[r²SCAN] siderite (FeCO3) in R-3c: current spin polarization P (maximized over direction) = 0.0 %, largest altermagnetic band splitting = 0.00 eV, mean altermagnetic spin-splitting energy ⟨ΔE⟩ = 0.000 eV, E(lowest non-altermagnetic order) − E(lowest altermagnetic order) = -1.9 meV per magnetic atom
[r2SCAN+U+rVV10] rubidium manganese chloride Rb2MnCl5 in P4/mmm: current spin polarization P (maximized over direction) = 0.0 %, largest altermagnetic band splitting = 0.00 eV, mean altermagnetic spin-splitting energy ⟨ΔE⟩ = 0.000 eV
[r²SCAN] Sc3Fe2Si3 in Cmcm: current spin polarization P (maximized over direction) = 0.0 %, largest altermagnetic band splitting = 0.00 eV, mean altermagnetic spin-splitting energy ⟨ΔE⟩ = 0.000 eV, E(lowest non-altermagnetic order) − E(lowest altermagnetic order) = -32.8 meV per magnetic atom
[r2SCAN+U] ClFeO in Pmmn: current spin polarization P (maximized over direction) = 0.0 %, largest altermagnetic band splitting = 0.00 eV, mean altermagnetic spin-splitting energy ⟨ΔE⟩ = 0.000 eV
[r2SCAN+U+rVV10] titanium chloride TiCl3 in C2/m: current spin polarization P (maximized over direction) = 0.0 %, largest altermagnetic band splitting = 0.00 eV, mean altermagnetic spin-splitting energy ⟨ΔE⟩ = 0.000 eV
[r2SCAN+U] CrF2O in Cc: current spin polarization P (maximized over direction) = 0.0 %, largest altermagnetic band splitting = 0.00 eV, mean altermagnetic spin-splitting energy ⟨ΔE⟩ = 0.000 eV, E(lowest non-altermagnetic order) − E(lowest altermagnetic order) = -238.4 meV per magnetic atom
[r2SCAN+U] CoFO4S in C2/c: current spin polarization P (maximized over direction) = 0.0 %, largest altermagnetic band splitting = 0.00 eV, mean altermagnetic spin-splitting energy ⟨ΔE⟩ = 0.000 eV, E(lowest non-altermagnetic order) − E(lowest altermagnetic order) = -9.3 meV per magnetic atom
[r2SCAN+rVV10] Rb2RuBr4F2 in I4/mmm: current spin polarization P (maximized over direction) = 0.0 %, largest altermagnetic band splitting = 0.00 eV, mean altermagnetic spin-splitting energy ⟨ΔE⟩ = 0.000 eV